rhombohedral V2PdN in R3m, No. 160; r2SCAN; average Bader charge of V: 1.27 e; average Bader charge of Pd: -0.79 e; average Bader charge of N: -1.75 e
monoclinic CaFeF5 in C2/c, No. 15; r²SCAN+U; average Bader charge of Ca: 1.72 e; average Bader charge of Fe: 2.16 e; average Bader charge of F: -0.78 e
Co5CuGa6 in P2/m; r2SCAN; average Bader charge of Co: -0.31 e; average Bader charge of Cu: -0.19 e; average Bader charge of Ga: 0.29 e
monoclinic C5H2N2O6U in C2/c, No. 15; r²SCAN+rVV10; average Bader charge of U: 3.12 e; average Bader charge of C: 1.12 e; average Bader charge of O: -1.13 e; average Bader charge of N: -1.32 e; average Bader charge of H: 0.37 e
BaCu2As2 in I4/mmm; r2SCAN; average Bader charge of Ba: 1.32 e; average Bader charge of Cu: 0.17 e; average Bader charge of As: -0.83 e
SrAl2Ge2 in P-3m1; r2SCAN; average Bader charge of Sr: 1.39 e; average Bader charge of Al: 1.75 e; average Bader charge of Ge: -2.44 e
hexagonal SrRh6SiAs3 in P-6m2, No. 187; r2SCAN; average Bader charge of Sr: 1.35 e; average Bader charge of Rh: -0.30 e; average Bader charge of Si: 0.87 e; average Bader charge of As: -0.14 e
tetragonal ScHf3Ir12 in P4/mmm, No. 123; r2SCAN; average Bader charge of Sc: 1.64 e; average Bader charge of Hf: 1.90 e; average Bader charge of Ir: -0.61 e
monoclinic Tl2PdI2Cl4 in C2/m, No. 12; r²SCAN+rVV10; average Bader charge of Tl: 0.74 e; average Bader charge of Pd: 0.68 e; average Bader charge of I: -0.05 e; average Bader charge of Cl: -0.52 e
monoclinic CrGa2Al8 in C2/m, No. 12; r2SCAN; average Bader charge of Cr: -0.13 e; average Bader charge of Ga: -0.79 e; average Bader charge of Al: 0.21 e
orthorhombic Ba4AlSi3 in Pmm2, No. 25; r2SCAN; average Bader charge of Ba: 1.11 e; average Bader charge of Al: -0.03 e; average Bader charge of Si: -1.47 e
V4FeRu3 in Pmmm; r2SCAN; average Bader charge of V: 1.02 e; average Bader charge of Fe: -0.48 e; average Bader charge of Ru: -1.21 e
tetragonal PtInSb in P4/nmm, No. 129; r2SCAN; average Bader charge of Pt: -1.15 e; average Bader charge of In: 0.73 e; average Bader charge of Sb: 0.42 e
tetragonal SrAl2 in P4/nmm, No. 129; r2SCAN; average Bader charge of Sr: 1.26 e; average Bader charge of Al: -0.63 e
tetragonal TiTaMnRu in P4mm, No. 99; r2SCAN; average Bader charge of Ti: 1.35 e; average Bader charge of Ta: 0.93 e; average Bader charge of Mn: -0.86 e; average Bader charge of Ru: -1.42 e
LiBaLaCl6 in P-31c; r²SCAN+rVV10; average Bader charge of Li: 0.92 e; average Bader charge of Ba: 1.65 e; average Bader charge of La: 2.13 e; average Bader charge of Cl: -0.78 e
tetragonal Zr2TiNi in P4mm, No. 99; r2SCAN; average Bader charge of Zr: 0.34 e; average Bader charge of Ti: 0.78 e; average Bader charge of Ni: -1.46 e
rhombohedral La8PTe4S3 in R-3m, No. 166; r²SCAN+rVV10; average Bader charge of La: 1.53 e; average Bader charge of P: -1.97 e; average Bader charge of Te: -1.35 e; average Bader charge of S: -1.62 e
tetragonal Rb2GaF5 in P4/mmm, No. 123; r2SCAN; average Bader charge of Rb: 0.92 e; average Bader charge of Ga: 2.18 e; average Bader charge of F: -0.80 e
monoclinic YbBiCl6 in C2, No. 5; r²SCAN+rVV10; average Bader charge of Yb: 2.05 e; average Bader charge of Bi: 1.76 e; average Bader charge of Cl: -0.64 e
Ba2LaWO6 in P21/c; r²SCAN+U; average Bader charge of Ba: 1.58 e; average Bader charge of La: 2.08 e; average Bader charge of W: 2.87 e; average Bader charge of O: -1.35 e
trigonal MgInGaF6 in P312, No. 149; r2SCAN; average Bader charge of Mg: 1.79 e; average Bader charge of In: 0.99 e; average Bader charge of Ga: 2.18 e; average Bader charge of F: -0.83 e
monoclinic Ca2ScWO6 in C2/m, No. 12; r²SCAN+U; average Bader charge of Ca: 1.61 e; average Bader charge of Sc: 2.09 e; average Bader charge of W: 2.87 e; average Bader charge of O: -1.36 e
tetragonal CuFeCrSe4 in P4_122, No. 91; r2SCAN; average Bader charge of Cu: 0.47 e; average Bader charge of Fe: 0.91 e; average Bader charge of Cr: 1.24 e; average Bader charge of Se: -0.66 e
CuHgF4 in I4/mcm; r²SCAN+U; average Bader charge of Cu: 1.42 e; average Bader charge of Hg: 1.41 e; average Bader charge of F: -0.71 e
orthorhombic Ag2MgCr2O8 in Amm2, No. 38; r2SCAN; average Bader charge of Ag: 0.86 e; average Bader charge of Mg: 1.76 e; average Bader charge of Cr: 2.16 e; average Bader charge of O: -0.97 e
monoclinic Rb2Mn(HPO4)(H2PO4)F2 in P2_1, No. 4; r²SCAN+U; average Bader charge of Rb: 0.91 e; average Bader charge of Mn: 1.99 e; average Bader charge of H: 0.66 e; average Bader charge of P: 3.87 e; average Bader charge of O: -1.51 e; average Bader charge of F: -0.74 e
trigonal Ag2GaAlO4 in P-3m1, No. 164; r2SCAN; average Bader charge of Ag: 0.52 e; average Bader charge of Ga: 1.99 e; average Bader charge of Al: 2.58 e; average Bader charge of O: -1.40 e
Rb5InI6 in C2/m; r²SCAN+rVV10; average Bader charge of Rb: 0.82 e; average Bader charge of In: 0.65 e; average Bader charge of I: -0.79 e
monoclinic Y3Ni2Si4 in C2/m, No. 12; r2SCAN; average Bader charge of Y: 1.73 e; average Bader charge of Ni: -1.05 e; average Bader charge of Si: -0.77 e
orthorhombic Mn5Ga in Cmmm, No. 65; r2SCAN; average Bader charge of Mn: 0.13 e; average Bader charge of Ga: -0.65 e
orthorhombic Sr3As2O in Pbam, No. 55; r²SCAN+rVV10; average Bader charge of Sr: 1.44 e; average Bader charge of As: -1.39 e; average Bader charge of O: -1.53 e